MACE-MPA-0 (machine-learned potential) run on orthorhombic HfGe₂SiO₈ (space group Cmmm) finished: cell volume per atom = 9.9 Å3/atom
GFN1-xTB (tight binding) run on NbMo2S3Se3 (space group Cm) finished: cell volume per atom = 17.8 Å3/atom
MACE-MPA-0 (machine-learned potential) run on tetragonal Mn₁₃CoIr₂ (space group P4/mmm) finished: C44 = 136.7 GPa, polycrystalline Poisson's ratio ν (Hill average) = 0.212, polycrystalline longitudinal elastic wave velocity v_l = 5.035 km s⁻¹, polycrystalline shear wave velocity = 3.044 km s⁻¹, Debye temperature derived from elastic moduli = 441.6 K
GGA-PBEsol run on hexagonal Fe₃InSn₂ (space group P6/mmm), at 8 GPa finished: cell volume per atom = 16.3 Å3/atom
CHGNet 0.3.0+D3(BJ) (machine-learned potential) run on Sn2S3Se (space group C2/m), +2% biaxial strain in the (001) plane, other dimensions held finished: energy difference ΔE with respect to the unstrained lattice = 3.977 meV per atom, mean biaxial stress (tension positive) = 1.295 GPa
PBEsol+D3 run on monoclinic As₂Se₃ (space group C2/m) finished: calculated band gap = 0.49 eV; vs observed: As2Se3 (amorphous): optical gap 1.77 eV
HSE06@PBE run on rhombohedral ZnSiO₃ (space group R32), -0.5% biaxial strain in the (0001) plane finished: calculated band gap = 5.35 eV
r²SCAN run on tetragonal ZrAu₄ (space group I4/m), +2% biaxial strain in the (001) plane, other dimensions held finished: average nearest-neighbor distance = 2.904 angstrom, shortest Au nearest-neighbour distance = 2.893 angstrom, maximum first-shell bond length around gold = 3.122 angstrom
PET-OMat-S (machine-learned potential) run on monoclinic Al₃GaGe₄Se₄ (space group C2/m) (remark: doubtful: it includes the strain energy of another functional's geometry) finished: ΔE relative to the Pm configuration = -7.097 meV per atom
GGA-PBEsol run on tetragonal ZnLuAlS₄ (space group I-4) finished: cell volume per atom = 20.9 Å3/atom
HSE06+D3(BJ) run on trigonal GeF₂O₃S₂ (space group P3₁21) (remark: doubtful: it includes the strain energy of another functional's geometry) finished: E_f = -1.20 eV atom⁻¹
r²SCAN+SOC run on rhombohedral HoInSe₂ (space group R-3m) finished: net magnetic moment μ = 0.97 μB/atom
r²SCAN run on tetragonal Mg₂ScTiIr₂Zn₂ (space group P-4m2) finished: C33 = 155.7 GPa, C44 = 79.53 GPa, polycrystalline Poisson's ratio ν (Hill average) = 0.327, polycrystalline longitudinal elastic wave velocity v_l = 4.738 km s⁻¹, polycrystalline shear wave velocity = 2.401 km s⁻¹, Debye temperature derived from elastic moduli = 319.3 K
r²SCAN run on orthorhombic In₂Al₂NAs₃ (space group Pmm2) finished: cell volume per atom = 21.7 Å3/atom
evGW0@PBEsol run on rhombohedral K₃Ag₃SbAs (space group R3m), at 6 GPa finished: energy at which optical absorption first reaches 10 per micrometre = 1.981 eV, optical reflectance for 589 nm light = 37.77 %, optical constant n at 589 nm = 4.065, imaginary part of the refractive index at 589 nm = 0.690, optical constant n at 193 nm = 1.195, imaginary part of the refractive index at 193 nm = 1.443
r²SCAN50 run on gamma-Ge3N4 (space group Fd-3m), -2.4% biaxial strain in the (110) plane, other dimensions held finished: calculated band gap = 6.37 eV